First-principles data

[r2SCAN+rVV10 with HSE06 band edges] Ba4In2Te2Se5 in P4/mbm, vacant Te site (VTe), in the growth that favours it most (remark: further charges may be stable): energy of formation for net charge +2 with the electron chemical potential at the VBM = 0.08 eV, energy of formation for net charge +1 with the electron chemical potential at the VBM = 0.73 eV, energy of formation for net charge 0 with the electron chemical potential at the VBM = 1.17 eV, energy of formation for net charge -1 with the electron chemical potential at the VBM = 3.12 eV, energy of formation for net charge -2 with the electron chemical potential at the VBM = 5.17 eV
[r2SCAN meta-GGA] Pd5AlSi(101) surface in P4/mmm, terminated by a half layer of Pd, with Pd and Pd beneath: tensile surface stress τ averaged over in-plane directions = 1.8 N/m
[r2SCAN with HSE06 band edges] ZnZrNb2O8 in P2, interstitial H (H_i), in the growth that favours it most: energy of formation for net charge +1 with the electron chemical potential at the VBM = -2.54 eV, energy of formation for net charge 0 with the electron chemical potential at the VBM = 1.64 eV, energy of formation for net charge -1 with the electron chemical potential at the VBM = 6.00 eV
[r2SCAN with HSE06 band edges] orthorhombic CaTiO3, vacant O site (VO), site 4c at 0.48 0.25 0.58, in the growth that favours it most (remark: further charges may be stable; By its imaginary polar vibration the perfect crystal would distort at 0 K, and these numbers are for the undistorted form): energy of formation for net charge +2 with the electron chemical potential at the VBM = -6.62 eV, energy of formation for net charge +1 with the electron chemical potential at the VBM = -2.70 eV, energy of formation for net charge 0 with the electron chemical potential at the VBM = 1.23 eV
[r2SCAN with HSE06 band edges] Zn2TaN3 in Cmc21, antisite Zn on the Ta sublattice (ZnTa): unpaired-spin count for q = +3 = 0.00, unpaired-spin count for q = +2 = 1, unpaired-spin count for q = +1 = 0.00, unpaired-spin count for q = -1 = 0.00, unpaired-spin count for q = -2 = 1, unpaired-spin count for q = -3 = 0.00
[r2SCAN meta-GGA] MgB2C2 in Cmce, (112) surface, ending in half a plane of B4C2 over C: outward relaxation of surface B atoms relative to the slab center = -0.16 Å, outward relaxation of surface C atoms relative to the slab center = -0.33 Å
[r2SCAN with HSE06 band edges] ordered In1.5Ga0.5O3 in R-3, O interstitial (O_i), in the growth that favours it most: defect formation enthalpy with the Fermi energy at midgap = 2.84 eV
[r2SCAN with HSE06 band edges] ferroelectric LiTaO3 in R3c, Cl-for-O substitution (ClO) (remark: further charges may be stable): unpaired-spin count for q = +1 = 0.00, unpaired-spin count for q = 0 = 1
[r2SCAN meta-GGA] monoclinic HfO2 in P21/c, Ba-for-Hf substitution paired with a Sn-for-Hf substitution (BaHf–SnHf) (remark: some electrons of Ba_Hf–Sn_Hf(-4) may be the host's own; the host may rearrange around Ba_Hf–Sn_Hf(-4)): metastable (3−/4−) defect level above the top of the valence band = 3.96 eV
[r2SCAN+rVV10 with HSE06 band edges] 2H-MoS2 in P63/mmc, vacant Mo site (VMo), in the growth that favours it most: energy of formation for net charge +2 with the electron chemical potential at the VBM = 5.13 eV, energy of formation for net charge +1 with the electron chemical potential at the VBM = 4.93 eV, energy of formation for net charge 0 with the electron chemical potential at the VBM = 4.64 eV, energy of formation for net charge -2 with the electron chemical potential at the VBM = 5.71 eV, energy of formation for net charge -3 with the electron chemical potential at the VBM = 7.17 eV, energy of formation for net charge -4 with the electron chemical potential at the VBM = 9.04 eV
[r2SCAN with HSE06 band edges] Ba3Nb2O2(PO4)4 in P-1, K-for-Ba substitution (KBa), site 2i at 0.51 0.77 0.41 (remark: further charges may be stable): unpaired-spin count for q = 0 = 1, unpaired-spin count for q = -1 = 0.00
[r2SCAN meta-GGA] Ba2MgB2S6 in C2/m, (100) surface, ending in S over Ba, from the bulk band edges: ionization potential = 4.67 eV
[HSE06 hybrid DFT] C12H14O16Zn3 in P-1, (001) surface, ending in HO over O, from the bulk band edges: ionization potential = 7.95 eV
[r2SCAN with HSE06 band edges] Er2HfS5 in Pnma, interstitial H (H_i), in the growth that favours it most: defect formation enthalpy with the Fermi energy at midgap = 1.36 eV
[r2SCAN with HSE06 band edges] Ca3Cu2Zn2As4 in P-3m1, Li on Ca's site, site 2c at 0 0 0.27, in the growth that favours it most: defect formation enthalpy with the Fermi energy at midgap = -0.35 eV
[r2SCAN with HSE06 band edges] Si2(CN2)N2 in Aea2, interstitial Fe (Fe_i), in equilibrium with the phases into which the crystal would decompose: energy of formation for net charge +3 with the electron chemical potential at the VBM = -1.33 eV, energy of formation for net charge +2 with the electron chemical potential at the VBM = -1.75 eV, energy of formation for net charge +1 with the electron chemical potential at the VBM = 0.14 eV, energy of formation for net charge 0 with the electron chemical potential at the VBM = 3.23 eV, energy of formation for net charge -1 with the electron chemical potential at the VBM = 6.78 eV, energy of formation for net charge -2 with the electron chemical potential at the VBM = 11.23 eV